Computed values

rhombohedral Al4P3N (R3m, #160); PET-MAD-S 1.6 (machine-learned potential); volume 18 Å³/atom
GaAlSb2 (P-4m2), at 2 GPa; PET-OMAD-S+D3(BJ) (machine-learned potential) (remark: without LO-TO splitting); highest zone-center phonon frequency 349 cm-1
tetragonal GeO2; PBE0; calculated band gap 4.3 eV; vs experiment: band gap = 4.68 eV (rutile)
tetragonal SrRh2P2 (I4/mmm, #139); LDA; calculated band gap 0.0 eV
NiAs-type AuSn, (11-20) biaxial strain, ε = +0.8%; PW91; density of states within about 0.2 eV of the Fermi level 0.346 states/eV per atom; mean Fermi velocity 11.35 10⁵ m/s; energy relative to the unstrained cell 0.691 meV/atom; mean in-plane stress, positive in tension 0.625 GPa
rhombohedral ScYN2 (R3m, #160); r2SCAN+rVV10 (remark: doubtful); mean electron effective mass 0.90 m_e
trigonal In2AlP2As (P3m1, #156); GFN1-xTB (tight binding); lowest optical phonon at the zone centre (negative if imaginary) 25.63 cm⁻¹
tetragonal GaBAs2 (P-4m2, #115), (001) biaxial strain, ε = +1.2%; HSE06; calculated band gap 1.4 eV